In the lab, BiMnO3 (perovskite) shows a density of 8.43 g/cm³ (from unit-cell volume). When bismuth manganese trioxide [No. 161] is calculated with r2SCAN meta-GGA, the D_calc is 8.44 g/cm3, the energy above the lowest-energy combination of other phases is 36 meV/atom, the cohesive energy is 4.48 eV/atom and the N(EF) is 0.14 per eV per atom.

We ran HSE06 hybrid DFT on LuLiO2 [No. 227] and found that its enthalpy of formation is -2.92 eV/atom.

When KRbP2O6 [No. 5] is calculated with HSE06 hybrid DFT, the calculated minimum direct band gap is 7.19 eV.

We ran r2SCAN meta-GGA on CsSbOF4 [No. 74] and found that its D_calc is 4.29 g/cm3 and its cohesive energy is 3.95 eV/atom.

When NbKS2 [No. 187] is calculated with HSEsol, the calculated energy gap is 1.19 eV.

When BiAuPd2 [No. 225] is calculated with r2SCAN meta-GGA, the enthalpy of formation is -0.19 eV/atom.

We ran r2SCAN meta-GGA on RhCoGe2 [No. 31] and found that its modulus of rigidity (G) is 75 GPa and its modulus of elasticity is 195 GPa.

When Ga2TeSe2 [No. 109] is calculated with HSEsol, the net spin moment is 0.00 Bohr magnetons per atom.